DFT results

GaN (space group P6_3mc) doped with 6.1×10²⁰ cm⁻³ of Cd replacing 1.39% of the Ga atoms, periodic neutral impurities, r2SCAN lattice of the undoped host, spin-orbit coupling neglected | TASK on r²SCAN geometries (remark: not checked against measurements; its carriers are neither clearly free nor bound) | magnetic moment per impurity atom: 0.68 μB | site-projected magnetic moment of Cd: 0.03 μB | magnetic moment on the atoms neighboring Cd: 0.26 μB
Ti-doped InGaZnO4 (R3m, 25% of In sites substituted, 3.1×10²¹ cm⁻³), Ga/Zn layer-ordered crystal, periodic neutral dopants, pristine r2SCAN cell, no SOC | TASK on r²SCAN geometries (remark: not checked against measurements; dopant states pin the Fermi level, so the carrier count is an estimate) | magnetic moment per impurity atom: 0.95 μB | site-projected magnetic moment of Ti: 0.89 μB | magnetic moment on the atoms neighboring Ti: -0.10 μB